First-principles data

L10 PtCd was studied in r2SCAN with spin–orbit coupling (remark: not checked against measurements), where its aa component of the squared intraband plasma frequency, (ħω_p,aa)² equals 41.3 eV² and its (ħω_p,c)² equals 60.6 eV².
Within HSE06 on r2SCAN geometries, an O atom (bonded to 1 In, 1 Ga and 1 Zn; 2.46 Å from the defect) at an O vacancy holding one H (charge +1; as H on metal; the missing O was bonded to 2 Ga and 1 Zn; nearest metals Zn at 2.2 Å, Ga at 2.2 Å, Ga at 2.4 Å, Zn at 2.8 Å and Ga at 3.2 Å) in amorphous form of InGaZnO4 (remark: such values missed their lab check; a learned potential made the glass) is found to have a ¹⁷O quadrupolar coupling constant C_Q of 5.57 MHz.
wurtzite AlN co-doped with Be (8.33% of cation sites) and Si (8.33% of cation sites) (zero stress, one Al40Be4Si4N48 special quasirandom structure (SQS), single-domain) was studied in hybrid DFT (HSE06) (remark: the same calculation in r2SCAN+rVV10 missed its lab check), where its piezoelectric charge coefficient (d33) equals 5.0 pm/V, its piezoelectric charge coefficient (d31) equals -2.0 pm/V, its piezoelectric charge coefficient (d15) equals -2.1 pm/V and its clamped-film piezoelectric coefficient d33,f along c equals 3.85 pm/V.
An ordered monolayer of the carboxylic acid C7H6O2 (R-COOH → RCOO* + ½ H2, R = phenyl) on bare Cu(100) (3.94 molecules per nm², 2 per cell) was studied in rev-vdW-DF2 (remark: this kind of calculation missed its lab check; such tilts were far too large), where its mean tilt angle θ of the tails relative to the surface normal equals 34 deg.
Within r2SCAN+rVV10, SiH3(NMe2) adsorbed on fluorinated monoclinic ZrO2(-111), with 18.0 F per nm² (non-dissociative adsorption, θ = 0.75 nm⁻²) (remark: the surface is metastable, as it has a lower form; a bond of the surface opens) is found to have a shortest adsorbate–surface N–Zr distance of 2.49 Å, a maximum adsorption-induced Si–N bond length change of 0.109 Å, a maximum adsorption-induced C–N bond length change of 0.046 Å and a maximum adsorption-induced Si–H bond length change of -0.013 Å.
A surface Al atom (bonded to 6 Ni and 2 Al, and to N of the adsorbate; 0.6 Å above the adsorbate-free surface's top heavy atom) beside intact adsorbed HfCp(NMe2)3 on pristine NiAl (110) facet (coverage 1.08 × 10¹⁴ cm⁻²) was studied in r2SCAN on r2SCAN+rVV10 geometries, where its atoms-in-molecules (AIM) charge on Al in the ground state equals 1.68 e and its q_Bader(Al) with the core hole (hole charge included) equals 0.36 e.
Within scalar-relativistic CCSD(T), the zirconium–tellurium neutral-atom pair in isolation (state: lowest found, energy reference: free atoms) (remark: not checked against measurements) is found to have a pair interaction energy at an interatomic distance of 0.9 Å of 385.2 eV, a pair interaction energy at an interatomic distance of 1 Å of 253.3 eV, a pair interaction energy at an interatomic distance of 1.1 Å of 171.2 eV, a pair interaction energy at an interatomic distance of 1.2 Å of 117.1 eV, a pair interaction energy at an interatomic distance of 1.3 Å of 79.98 eV and a pair interaction energy at an interatomic distance of 1.5 Å of 36.87 eV.
An O atom (neighbours Ga at 1.81 Å (which has 4 O), In at 2.11 Å (5 O), In at 2.34 Å (5 O); 2.06 Å from the defect) at an O vacancy (charge +2; the missing O was bonded to 1 In, 1 Ga and 1 Zn; nearest metals Zn at 1.7 Å, Ga at 2.0 Å, In at 2.3 Å, Ga at 2.6 Å and Ga at 2.8 Å) in amorphous In-Ga-Zn oxide (In:Ga:Zn = 1:3:2) (1 eV broadening, energy scale calibrated to ZnO's measured peak) was studied in r2SCAN with a full core hole (remark: not checked against measurements; a learned potential made the glass), where its σ_peak (O K-edge absorption, 1st of 3 peaks) equals 1.07 Mb, its X-ray absorption cross-section σ at the 2nd of 3 O K-edge peaks equals 0.78 Mb and its σ_peak (O K-edge XAS, peak 3 of 3) equals 0.39 Mb.
A Tc-for-Al substitution (Tc_Al) in wurtzite aluminium nitride (most favourable atomic arrangement for each defect charge) was studied in hybrid DFT (HSE06) (remark: not checked against measurements), where its ΔE^f (q = +2, E_F = E_v, hydrostatic, ΔV/V_0 = -1.5%) equals 89 meV, its ΔE^f (q = +2, E_F = E_v, hydrostatic, ΔV/V_0 = +1.5%) equals -87 meV, its change in defect formation energy at -2% biaxial strain in the (001) plane for charge state +2, with the Fermi level at the VBM equals -90 meV, its change in defect formation energy at +2% biaxial strain in the (001) plane for charge state +2, with the Fermi level at the VBM equals 84 meV, its E_form(ε = -1%) − E_form(ε = 0), uniaxial σ ∥ [100], q = +2, E_F = E_V, lowest-energy orientation equals -25 meV and its E_form(ε = +1%) − E_form(ε = 0), uniaxial σ ∥ [100], q = +2, E_F = E_V, lowest-energy orientation equals 19 meV.
An In atom (bonded to 5 O; 3.43 Å from the defect) at an O vacancy holding one H (charge -1; as H on metal; the missing O was bonded to 2 In and 1 Zn; nearest metals In at 1.7 Å, In at 2.1 Å, Zn at 2.1 Å, In at 3.4 Å and In at 3.5 Å) in amorphous oxide with a metal composition of In:Ga:Zn = 4:2:3 was studied in HSE06 on r2SCAN geometries (remark: such values missed their lab check, which had only other elements; a learned potential made the glass; metals trap two of the electrons, and in HSE06 such forms are almost never as stable as charge +1), where its ¹¹⁵In quadrupole coupling C_Q (eQV_zz/h) equals 190 MHz.
Bis(ethylbenzene)molybdenum adsorbed on a full inhibitor layer of (dimethylamino)trimethylsilane (bound by SiMe3(NMe2) + H* → SiC3H9* + C2H7N; 2.7 per nm²) on amorphous Al2O3 with 7.2 OH per nm² (1.11 nm² cell, gas at 10 Pa) was studied in transition-state theory on HSE06-D3(BJ)//r2SCAN+rVV10 (remark: not checked against measurements; crowded by its periodic images; one patch of a glass that a learned potential made; the slab has a lower form; with estimated vibrations), where its log10 of the equilibrium site occupancy (fraction of sites) by the intact molecule at 250 °C, neglecting reactions equals -6.6.
Within ωB97X-D3(BJ), gaseous SiCl2(NHtBu)⁻ (singlet, anion of: (tert-butylamido)dichlorosilicon) is found to have a Hirshfeld charge on Si of -0.01 e, a min. signed Hirshfeld charge on one Cl atom of -0.37 e, a most positive Hirshfeld charge on a single Cl atom of -0.32 e and a Hirshfeld charge on the tert-butylamido ligand of -0.30 e.
The reaction O-[C3H9Si]* + Hf(MeCp)2Me2 → O-Hf(MeCp)2Me* + [C3H9Si]Me (Hf(MeCp)2Me2 = dimethylbis(methylcyclopentadienyl)hafnium) at a full inhibitor layer of (dimethylamino)trimethylsilane (bound by SiMe3(NMe2) + H* → SiC3H9* + C2H7N; 2.8 per nm²), less one molecule per cell, on a-SiO2 with a surface OH coverage of 4.1 per nm² (in-plane cell area 1.45 nm², pressure of the gas 10 Pa) was studied in transition-state theory on r2SCAN+rVV10 (remark: not checked against measurements; a higher saddle may lie on the way; from a constrained structure, not a true saddle; one patch of a glass that a learned potential made; the slab has a lower form; with estimated vibrations), where its common logarithm of the net per-site reaction rate in s⁻¹ at 150 °C, competition from other reactions ignored equals -33.2, its common logarithm of the net per-site reaction rate in s⁻¹ at 250 °C, competition from other reactions ignored equals -27.3 and its common logarithm of the net per-site reaction rate in s⁻¹ at 350 °C, competition from other reactions ignored equals -23.3.
Within rev-vdW-DF2, the band of the twist of SiH2 bonded to Ge and Si (mixed with the rock of SiH3 bonded to Si; one mode per cell) at the reacting site after the step Si2H6(g) → Si2H5* + H* (at two bonded surface atoms (bare Ge and bare Ge)) on otherwise H-covered Si(110) (1.3 nm² cell) (remark: not checked against measurements; the product may have lower forms) is found to have an IR intensity per cell from the dynamic dipole normal to the surface of 0.9 km/mol.
a wurtzite AlN(0001) film sandwiched between two Pt(110) electrodes under short-circuit boundary conditions (thickness 8 cation planes, fcc-Pt strained in plane to the ferroelectric, atomically sharp interfaces, monodomain, plane index increasing along P) was studied in r2SCAN+rVV10 (remark: not checked against measurements; an electrode reconstructed), where its LDOS at E_F (cation plane 7) equals 0.0022 per eV per cation and its LDOS at E_F (cation plane 8) equals 0.0061 per eV per cation.
An O atom (bonded to 1 In, 1 Ga and 1 Zn; 3.42 Å from the defect) at interstitial H (charge +1; as a hydroxyl; nearest metals Zn at 2.5 Å, Zn at 2.7 Å, Ga at 2.8 Å, In at 2.8 Å and In at 2.9 Å) in amorphous oxide with a metal composition of In:Ga:Zn = 2:2:1 was studied in DFT (r2SCAN) (remark: not checked against measurements; a learned potential made the glass; without the cell's charged background, about 0.2 eV higher per unit of positive charge; with the core hole its sign may differ), where its initial-state O 1s binding energy relative to the average for oxygen in the defect-free film equals -0.18 eV and its O 1s binding energy shift in the initial-state approximation, relative to the same atom without the defect equals 0.04 eV.
Within r2SCAN+rVV10, Nb_6 on clean TiN(100) (most favorable lying-down configuration) is found to have a shortest intracluster Nb–Nb distance of 2.43 Å, a nearest-neighbour distance to surface N of 2.04 Å, a total Bader charge of the cluster of 0.95 e, a net Hirshfeld spin moment of the cluster of 3.0 μ_B and an E_adh (vs. isolated cluster at its as-adsorbed geometry, positive if bound) of 16.46 eV.
SiMe4 adsorbed on a free monolayer of MoS2, with one top S in 16 missing (coverage 0.72 per nm², intact) was studied in ωB97M-V//r2SCAN+rVV10 (remark: not checked against measurements), where its adsorption energy E_ads (negative = exothermic) equals -0.51 eV.
Within ωB97M-V/C-PCM//B3LYP-D4, the Si–Si oxidation reaction between the HO2⁻ anion and the SiH2(OH)–SiH2OH molecular cluster model of silicon in water (microsolvated by 3 additional H2O, c(etchant) = 1 mol/L, oxidation in multiple steps) (remark: this method missed its lab check) is found to have a ΔG(separated reactants → reactant complex) at 25 °C of -24.3 kJ/mol, a Gibbs free energy of the first transition state (Si-O bond formation) relative to the separated reactants at 25 °C of 2.6 kJ/mol, a relative Gibbs energy of the intermediate adduct (25 °C, separated reactants taken as zero) of -17.6 kJ/mol, a G(TS2) − G(separated reactants) for Si–O bond making, Si–Si and O–O bond breaking and H transfer at 25 °C of 8.0 kJ/mol and a ΔG_PC relative to isolated reactants (T = 25 °C) of -601.1 kJ/mol.
Within TASK, pseudomorphic AlAs on GaAs(001) (heterointerface 2) (remark: not checked against measurements) is found to have a conduction band offset (CBM of AlAs less that of GaAs) of 0.18 eV.
Within binary-encounter-Bethe (BEB) theory on Hartree-Fock orbitals with an ωB97M-V threshold, gaseous RuOF3 (name: trifluorooxoruthenium) (remark: not checked against measurements; Hartree-Fock's electronic state may differ from DFT's) is found to have a Maxwellian-averaged ionization rate coefficient at an electron temperature of 2 eV of 2e-17 m³/s, a Maxwellian-averaged ionization rate coefficient at an electron temperature of 3 eV of 2.9e-16 m³/s, a Maxwellian-averaged ionization rate coefficient at an electron temperature of 5 eV of 3.4e-15 m³/s and a Maxwellian-averaged ionization rate coefficient at an electron temperature of 10 eV of 2.9e-14 m³/s.
Within hybrid DFT (HSE06), an Er-for-Hf substitution (Er_Hf) in monoclinic hafnium dioxide [P21/c] (remark: not checked against measurements) is found to have a highest stable charge state of 1 e and a lowest stable charge state of -1 e.
CH2CHC/Co(0001) was studied in RPBE//rev-vdW-DF2 (remark: the same calculation in rev-vdW-DF2 missed its lab check), where its ΔE_f [CH4(g)/H2(g) reference] equals 4.27 eV.
Within CCSD(T)//ωB97X-D3(BJ), the vapor-phase conversion of AlF3 and SiH2Cl2 into AlClF2 and SiH2ClF by exchange of ligands (remark: not checked against measurements) is found to have a ΔH‡(298 K) relative to separated reactants on the singlet surface of -10.7 kJ/mol.